Relaxed structures from a DFT study of the gas-phase oxidative addition W(CO)5 + HF → WHF(CO)5

They can include metastable forms and fragments. Learned potentials proposed many of the starting structures.

A free molecule (5 C, 1 F, 1 H, 5 O and 1 W atoms, singlet), relaxed in ωB97X-D3(BJ):
13
pbc="F F F"
W -0.095 -0.2 -0.014
C 0.875 -0.967 -1.711
O 1.402 -1.365 -2.633
C 1.588 -0.974 0.984
O 2.506 -1.39 1.503
C -1.876 0.296 -1.012
O -2.83 0.577 -1.557
C -1.21 0.312 1.696
O -1.824 0.601 2.605
C 0.803 1.533 0.387
O 1.324 2.533 0.633
F -0.875 -2.045 0.252
H 0.212 1.09 -1.132

The reactants' complex (5 C, 1 F, 1 H, 5 O and 1 W atoms, singlet), relaxed in ωB97X-D3(BJ):
13
pbc="F F F"
W -0.015 0.069 0.007
C -0.502 1.85 -0.926
O -0.748 2.81 -1.494
C -1.859 -0.697 -0.492
O -2.861 -1.144 -0.814
C 0.69 -0.595 -1.693
O 1.106 -0.988 -2.696
C 1.853 0.815 0.467
O 2.906 1.206 0.677
C 0.505 -1.728 0.844
O 0.819 -2.751 1.254
F -0.891 0.914 2.117
H -1.003 0.237 2.75
